DFT results

optB88-vdW run on TaNbN2 (P3m1), Ti substituting for Nb (site 4 of 4), 8.33% Ti finished: N(E) within ~0.4 eV of EF = 0.222 states/eV per atom
optB88-vdW run on ZrWCoSi2 (I-4m2), neutral Si-on-W antisite, 25-atom cell finished: N(E) within ~0.4 eV of EF = 0.811 states/eV per atom, near-EF spin polarization = -8.54 %, total spin moment ms of the cell = 3.045 Bohr magnetons, largest atomic spin magnetic moment = 1.404 Bohr magnetons
r2SCAN+rVV10+SOC run on Ag1 Mo9 Pt2 (P2/m), niobium substitutional on molybdenum (site 2 of 4), 1 in every 18 substituted finished: N(E) within ~0.4 eV of EF = 0.775 states/eV per atom
r²SCAN run on Ti4TaV3C4 (R3m), neutral C vacancy (next to 3 Ti and 3 V), 24-atom cell (remark: doubtful: the average over energy may be far from the value at the Fermi level itself, and can even change the other way) finished: N(E) within ~0.4 eV of EF = 0.802 states/eV per atom
optB88-vdW run on CaRuPtSi2 (I-4m2), Al substituting for Si, 1 in 10 finished: N(E) within ~0.4 eV of EF = 0.360 states/eV per atom
r2SCAN+SOC run on CaScSb (P4/nmm), neutral Sc vacancy, 24-atom cell finished: N(E) within ~0.4 eV of EF = 0.817 states/eV per atom
LDA run on TaPt3Se6Te2 (P3m1) finished: N(E) within ~0.4 eV of EF = 0.403 states/eV per atom
r²SCAN run on La2 Pd1 Zn1 (P21/m), neutral zinc monovacancy, cell size N_atoms = 32 finished: N(E) within ~0.4 eV of EF = 0.935 states/eV per atom